First-principles data

tetragonal LaNiNb<sub>2</sub>O<sub>7</sub>Cl (space group P4/mmm); MS-PBEl (remark: doubtful: the run may have ended in a false, metastable or unconverged electronic or spin state); theoretical energy band gap 0.00 eV
PbZn5Se4Te2 (space group P3m1); SG4; mean atomic volume 26.4 Å3/atom
orthorhombic Y<sub>3</sub>Ni<sub>4</sub>Ge<sub>4</sub> (space group Immm); r2SCAN+rVV10 (remark: doubtful: it includes the strain energy of another functional's geometry); ΔE<sub>f</sub> -0.78 eV atom⁻¹
orthorhombic Ta<sub>4</sub>IrZn<sub>3</sub> (space group Pmmm); r2SCAN meta-GGA; mean atomic volume 15.8 Å3/atom
RbLiPtF6 (space group P312); rSCAN; theoretical energy band gap 3.24 eV
orthorhombic Ge<sub>2</sub>H<sub>6</sub>O<sub>2</sub>S (space group Cmcm), uniaxial strain ∥ [010]: -1.5%; HSE06+D3; maximum first-shell bond length around germanium 1.517 Å
orthorhombic LaAuSbBi (space group Pmm2); vdW-DF-C09 (remark: doubtful); density of states N(E) averaged over approximately E<sub>F</sub> ± 0.2 eV 0.335 states/eV per atom
CaWS4 (space group P2/c); PET-MAD-S 1.6 (machine-learned potential); mean atomic volume 22.1 Å3/atom